Calculated properties

* VMoGe$_{4}$ [Cmme], 2/2 superlattice: HSE06 hybrid DFT E$_{f}$ -0.15 eV atom⁻¹
* Cu$_{5}$Au$_{5}$Sn$_{2}$ [P2$_{1}$], 2/2 superlattice: DFT (PBEsol) average volume per atom 15.6 A^3/atom
* Fe$_{4}$Ni$_{2}$AlGa [P$\bar{4}$m2], 2/2 superlattice: DFT (PBEsol) average volume per atom 11.3 A^3/atom
* Cu$_{2}$TlInSe$_{4}$ [I$\bar{4}$], 1/1 superlattice: MS-B86bl DOS within ~0.4 eV of E$_{F}$ 0.153 states/eV per atom
* MoCr$_{2}$ [Fd$\bar{3}$m]: SCAN DOS within ~0.4 eV of E$_{F}$ 1.229 states/eV per atom
* Fe$_{3}$CoPd$_{2}$ [P2/m]: r2SCAN meta-GGA net magnetization 1.89 Bohr magnetons per atom
* YGaGe$_{2}$ [P4/mmm]: HSE06 hybrid DFT c$_{33}$ 106.9 GPa, c$_{44}$ 41.92 GPa, Hill-averaged Poisson ratio 0.300, v$_{L}$ (polycrystal) 4.404 km s⁻¹, polycrystalline transverse sound velocity 2.352 km s⁻¹, elastic Debye temperature θ$_{D}$ 290.1 K
* Mn$_{2}$FeIr$_{2}$CoAlGa [P$\bar{4}$m2], 2/2 superlattice: HISS net magnetization 1.58 Bohr magnetons per atom
* Ga$_{2}$SnBi$_{2}$ [I4/mmm]: PET-OMAD-S (machine-learned potential) E$_{f}$ 0.08 eV atom⁻¹
* InAl$_{2}$GaAs$_{2}$Sb$_{2}$ [P1]: DFT (PBEsol) hole eff. mass (directional harmonic avg.) 0.107 m₀
* NiPdB [P4/nbm], 2/2 superlattice: r2SCAN+rVV10 DOS within ~0.4 eV of E$_{F}$ 0.523 states/eV per atom
* B2 Mo$_{0.5}$W$_{0.5}$, 1/1 superlattice: DFT-LDA calculated band-gap energy 0.00 eV
* RuBC [Pmm2], 1/1 superlattice: PBEsol+DMFT maximum dynamically screened moment of a d shell in the paramagnetic state 0.254 μ_B, maximum equal-time d-shell moment 1.604 μ_B, quasiparticle mass enhancement 1/Z 1.226
* ordered IrSn$_{0.5}$Ge$_{0.5}$ [P$\bar{3}$m1], 2/2 superlattice: DFT (PBEsol) E$_{f}$ -0.21 eV atom⁻¹
* RhSnS [P2$_{1}$/c]: MACE-MPA-0 (machine-learned potential) isotropic shear modulus μ (Hill approximation) 55.19 GPa, aggregate Young's modulus Y (VRH) 143.4 GPa, Hill-averaged Poisson ratio 0.299, v$_{L}$ (polycrystal) 5.124 km s⁻¹, polycrystalline transverse sound velocity 2.742 km s⁻¹, elastic Debye temperature θ$_{D}$ 340.9 K
* FeCl$_{2}$, 2D slab, bilayer, parallel stacking, Cl over Fe: DFT-LDA work function φ 5.70 eV
* Mo4Fe [I4/m]: DFT (PBEsol) DOS within ~0.4 eV of E$_{F}$ 0.857 states/eV per atom, near-E$_{F}$ spin polarization 16.37 %, maximum spin magnetic moment on a single atom 2.102 μ_B
* RbCs2Cu3P2 [R-3m]: TASK calculated band-gap energy 1.96 eV
* Te2Se, sheet, two layers, turned 180°, Te over Se: r2SCAN+rVV10 (remark: doubtful) ionization energy 5.76 eV
* Zr2Ti2IrCu [P4/mmm], 1 + 1 superlattice: MACE-MPA-0 (machine-learned potential) B$_{0}$ 141 GPa
* LiNbO2 [P63/mmc]: MACE-MPA-0 (machine-learned potential) E$_{f}$ -2.41 eV atom⁻¹
* MgZnC [P4/mmm], 4/4 superlattice: HSE06 hybrid DFT average volume per atom 12.3 A^3/atom
* ordered Sn$_{0.5}$Ge$_{0.5}$Se$_{2}$ [I$\bar{4}$], 1/1 superlattice: GW (G0W0 from r2SCAN) calculated band-gap energy 2.65 eV
* chalcopyrite MgGeSb$_{2}$: HSE06 hybrid DFT hole eff. mass (directional harmonic avg.) 0.140 m₀
* RhPtAg [P2/c], 2/2 superlattice: r2SCAN meta-GGA mean interatomic distance between platinum and its 12 nearest neighbouring atoms 2.783 Å, mean interatomic distance between rhodium and its 12 nearest neighbouring atoms 2.769 Å
* TiCd [P4/nmm]: DFT-LDA (remark: doubtful: it includes the strain energy of another functional's geometry) E$_{f}$ -0.08 eV atom⁻¹
* FrZnAs [P$\bar{6}$m2]: r2SCAN meta-GGA B$_{0}$ 33 GPa
* Rb$_{6}$TeSe$_{5}$ [P31m]: DFT-LDA average volume per atom 35.9 A^3/atom
* MoPdPt [Cmmm], 1/1 superlattice: SevenNet-l3i5 (machine-learned potential) B$_{0}$ 218 GPa
* MgHgCd$_{2}$Se$_{4}$ [P222$_{1}$], 2/2 superlattice: HSE06 hybrid DFT hole eff. mass (directional harmonic avg.) 0.328 m₀
* Ta2Nb2FePt [Cmme], 1 + 1 superlattice: HSE06 hybrid DFT calculated band-gap energy 0.00 eV
* SrLaNO [R3m]: r2SCAN meta-GGA average volume per atom 18.1 A^3/atom